Computed values

compound & space group & case & functional & result \\
\hline
LuN$_{2}$Y(110) slab & P4/mmm, No. 123 & 7.1 Å thick & DFT (LDA) & mean nearest-neighbour (NN) spacing 2.298 angstrom; distance between the top and bottom atomic planes of the slab 4.728 angstrom; smallest interatomic separation 2.254 angstrom \\
alpha′-CoFe(110) slab & - & 8.0 Å thick & DFT-PBE & mean nearest-neighbour (NN) spacing 2.417 angstrom; distance between the top and bottom atomic planes of the slab 6.074 angstrom; smallest interatomic separation 2.368 angstrom \\
N$_{3}$Sc$_{2}$Y & - & thin (110)-oriented layer, ≈9-Å-thick layer, film plane {100} in the underlying cubic frame, outermost Y exchanged for Al & DFT-PBEsol & mean nearest-neighbour (NN) spacing 2.113 angstrom; thickness between the outermost atoms 6.776 angstrom; shortest interatomic distance between a substituted site and the remainder of the film 1.957 angstrom \\
MnP-type ruthenium monophosphide(100) slab & - & 11.0 Å thick & DFT-PBEsol & mean nearest-neighbour (NN) spacing 2.321 angstrom; distance between the top and bottom atomic planes of the slab 10.08 angstrom; smallest interatomic separation 2.274 angstrom \\
CdSeTe$_{2}$Zn$_{2}$(11$\bar{2}$0) slab & P3m1, No. 156 & 6.4 Å thick & DFT-PBEsol & mean nearest-neighbour (NN) spacing 2.529 angstrom; distance between the top and bottom atomic planes of the slab 5.034 angstrom; smallest interatomic separation 2.384 angstrom \\
ordered Ga$_{0.5}$Al$_{0.5}$As(010) slab & Cm, No. 8 & 8.0 Å thick & DFT-PBEsol & mean nearest-neighbour (NN) spacing 2.434 angstrom; distance between the top and bottom atomic planes of the slab 6.488 angstrom; smallest interatomic separation 2.413 angstrom \\
Cd$_{2}$SnO$_{4}$ (dicadmium stannate) & Pbam, No. 55 & (010) slab, 5.1 Å thick & DFT-PBE & mean nearest-neighbour (NN) spacing 2.106 angstrom; distance between the top and bottom atomic planes of the slab 3.512 angstrom; smallest interatomic separation 2.073 angstrom \\
TlIn2P3 & P3m1 & (11-20) surface, 4.2 Å film & DFT-PBEsol & mean nearest-neighbour (NN) spacing 2.499 angstrom; distance between the top and bottom atomic planes of the slab 2.682 angstrom; smallest interatomic separation 2.483 angstrom \\
IrRu(110) slab & P4/mmm, No. 123 & 7.6 Å thick & DFT-PBEsol & mean nearest-neighbour (NN) spacing 2.577 angstrom; distance between the top and bottom atomic planes of the slab 5.544 angstrom; smallest interatomic separation 2.568 angstrom \\
zinc-blende InSb & F-43m & (110) surface, 11.4 Å film & DFT (LDA) & mean nearest-neighbour (NN) spacing 2.787 angstrom; distance between the top and bottom atomic planes of the slab 9.687 angstrom; smallest interatomic separation 2.769 angstrom \\
BiSb3S2Te4 & Cm & (010) surface, 4.2 Å film & DFT (LDA) & mean nearest-neighbour (NN) spacing 2.617 angstrom; distance between the top and bottom atomic planes of the slab 4.041 angstrom; smallest interatomic separation 2.406 angstrom \\
zincblende gallium bismide(110) slab & F$\bar{4}$3m, No. 216 & 4.5 Å thick & DFT-PBEsol & mean nearest-neighbour (NN) spacing 2.705 angstrom; distance between the top and bottom atomic planes of the slab 2.869 angstrom; smallest interatomic separation 2.705 angstrom \\
Al$_{4}$Sr & - & thin (100)-oriented layer, approximately 11 Å thick, with In on the outermost Al sites & DFT-PBEsol & mean nearest-neighbour (NN) spacing 2.820 angstrom; thickness between the outermost atoms 9.458 angstrom; shortest interatomic distance between a substituted site and the remainder of the film 2.814 angstrom \\
alpha-TeO2 & P41212 & (001) surface, 5.6 Å film & DFT-PBEsol & mean nearest-neighbour (NN) spacing 1.907 angstrom; distance between the top and bottom atomic planes of the slab 4.042 angstrom; smallest interatomic separation 1.848 angstrom \\
orthorhombic molybdenum hemicarbide(010) slab & - & 9.0 Å thick & DFT-PBEsol & mean nearest-neighbour (NN) spacing 2.067 angstrom; distance between the top and bottom atomic planes of the slab 7.601 angstrom; smallest interatomic separation 2.021 angstrom \\
rocksalt europous oxide(110) slab & - & 7.0 Å thick & DFT-PBEsol & mean nearest-neighbour (NN) spacing 2.310 angstrom; distance between the top and bottom atomic planes of the slab 5.329 angstrom; smallest interatomic separation 2.263 angstrom \\
CaCdGeP$_{2}$(11$\bar{2}$0) slab & P6$_{3}$mc, No. 186 & 5.9 Å thick & DFT-PBEsol & mean nearest-neighbour (NN) spacing 2.481 angstrom; distance between the top and bottom atomic planes of the slab 4.465 angstrom; smallest interatomic separation 2.322 angstrom \\
Fe$_{2}$Ni(10$\bar{1}$0) slab & P$\bar{3}$m1, No. 164 & 14.0 Å thick & DFT-PBE & mean nearest-neighbour (NN) spacing 2.420 angstrom; distance between the top and bottom atomic planes of the slab 12.56 angstrom; smallest interatomic separation 2.330 angstrom \\
CoMnNiPd(110) slab & Pmm2, No. 25 & 6.3 Å thick & DFT-PBEsol & mean nearest-neighbour (NN) spacing 2.442 angstrom; distance between the top and bottom atomic planes of the slab 4.504 angstrom; smallest interatomic separation 2.369 angstrom \\
L21 MgNi$_{2}$Sn(110) slab & - & 12.9 Å thick & DFT-PBEsol & mean nearest-neighbour (NN) spacing 2.582 angstrom; distance between the top and bottom atomic planes of the slab 11.14 angstrom; smallest interatomic separation 2.477 angstrom \\
VTaC2 & R-3m & (11-20) surface, 7.7 Å film & DFT-PBE & mean nearest-neighbour (NN) spacing 2.059 angstrom; distance between the top and bottom atomic planes of the slab 6.199 angstrom; smallest interatomic separation 1.944 angstrom \\
ordered Si$_{1.5}$Ge$_{0.5}$C(100) slab & C2, No. 5 & 5.1 Å thick & DFT-PBE & mean nearest-neighbour (NN) spacing 1.964 angstrom; distance between the top and bottom atomic planes of the slab 4.920 angstrom; smallest interatomic separation 1.829 angstrom \\
InSSb$_{3}$Se$_{2}$Te$_{3}$ & - & 2D form & DFT-PBE & mean nearest-neighbour (NN) spacing 2.828 angstrom; thickness between the outermost atoms 7.048 angstrom; unit-cell edge length a 4.163 angstrom; lattice parameter b 7.252 angstrom; average distance from Se to its 3 nearest neighbors 2.799 angstrom; average distance from S to its 3 nearest neighbors 2.850 angstrom \\
CCr$_{2}$NNb$_{2}$(110) slab & P4mm, No. 99 & 8.6 Å thick & DFT-r2SCAN & mean nearest-neighbour (NN) spacing 2.043 angstrom; distance between the top and bottom atomic planes of the slab 6.873 angstrom; smallest interatomic separation 1.971 angstrom \\
C$_{2}$K$_{2}$Pt & - & thin (11$\bar{2}$0)-oriented layer, roughly 10 angstroms thick, using the ordered phase's crystallographic axes, outermost potassium atoms replaced by cesium & DFT-PBEsol & mean nearest-neighbour (NN) spacing 2.070 angstrom; thickness between the outermost atoms 8.435 angstrom; shortest interatomic distance between a substituted site and the remainder of the film 2.964 angstrom \\
rutile vanadium(IV) oxide(100) slab & P4$_{2}$/mnm, No. 136 & 4.5 Å thick & DFT-r2SCAN & mean nearest-neighbour (NN) spacing 1.797 angstrom; distance between the top and bottom atomic planes of the slab 4.142 angstrom; smallest interatomic separation 1.793 angstrom \\
α-PbO & P4/nmm & sheet, 4 layers & rev-vdW-DF2 & mean nearest-neighbour (NN) spacing 2.339 angstrom; thickness between the outermost atoms 17.90 angstrom; average interlayer distance d 5.164 angstrom \\
AuZr$_{2}$(100) slab & I4/mmm, No. 139 & 6.6 Å thick & DFT-PBE & mean nearest-neighbour (NN) spacing 2.912 angstrom; distance between the top and bottom atomic planes of the slab 4.732 angstrom; smallest interatomic separation 2.880 angstrom \\
orthorhombic tridymite (silicon(IV) oxide) & C222$_{1}$, No. 20 & (110) slab, 13.1 Å thick & DFT-PBEsol & mean nearest-neighbour (NN) spacing 1.605 angstrom; smallest interatomic separation 1.544 angstrom \\
NiAs-type CuSn(11$\bar{2}$0) slab & - & 8.2 Å thick & DFT-PBEsol & mean nearest-neighbour (NN) spacing 2.581 angstrom; distance between the top and bottom atomic planes of the slab 6.198 angstrom; smallest interatomic separation 2.494 angstrom \\
ordered Ga$_{0.5}$Al$_{0.5}$P(110) slab & Pmc2$_{1}$, No. 26 & 10.0 Å thick & DFT-PBEsol & mean nearest-neighbour (NN) spacing 2.316 angstrom; distance between the top and bottom atomic planes of the slab 8.212 angstrom; smallest interatomic separation 2.246 angstrom \\
Mg$_{3}$Sn & - & thin (0001)-oriented layer, approximately 13 Å thick, with Zn on the outermost Mg sites & DFT-PBEsol & mean nearest-neighbour (NN) spacing 2.900 angstrom; thickness between the outermost atoms 10.32 angstrom; shortest interatomic distance between a substituted site and the remainder of the film 2.939 angstrom \\